DFT results

| crystal | system | functional | result |
|---|---|---|---|
| second intermediate in the aqueous cleavage of the Si-Ge bond of SiH2F-GeH3 (a cluster model of SiGe) by water | 3 further explicit waters, in pure water, associative path; at this point: with the bond broken and a new group on the center | ωB97M-V/SMD//B3LYP-D4 | intrinsic atomic orbital charge on the central Si 1.44 e; intrinsic atomic orbital charge on the leaving Ge -0.32 e; Si-O Wiberg bond order (new bond) 0.79 |
| the third transition state in the aqueous cleavage of the Si-Si bond of SiH2-SiH2 in the ring SiH2(SiH2)3 (a cluster model of amorphous silicon) by HF | 3 further explicit waters, etchant at 1 mol/L, associative path; at this point: 2 H transfers | ωB97M-V/SMD//B3LYP-D4 | intrinsic atomic orbital charge on the central Si 0.90 e; intrinsic atomic orbital charge on the leaving Si -0.29 e |
| second intermediate in the aqueous cleavage of the Si-Si bond of SiH2(OH)-SiH2PH2 (a cluster model of phosphorus-doped silicon) by HF2⁻ | 3 further explicit waters, etchant at 1 mol/L, associative path; at this point: with the bond broken and a new group on the center | ωB97M-V/SMD//B3LYP-D4 | intrinsic atomic orbital charge on the central Si 1.42 e; intrinsic atomic orbital charge on the leaving Si -0.15 e; Si-F Wiberg bond order (new bond) 0.59 |
| third transition state in the aqueous cleavage of the Si-Ge bond of Si(OSiH3)2(GeH3)-GeH3 (a cluster model of SiGe under its native oxide) by OH⁻ | 3 further explicit waters, etchant at 1 mol/L, associative path; at this point: H transfer | ωB97M-V/SMD//B3LYP-D4 | intrinsic atomic orbital charge on the central Si 1.53 e; intrinsic atomic orbital charge on the leaving Ge -0.13 e |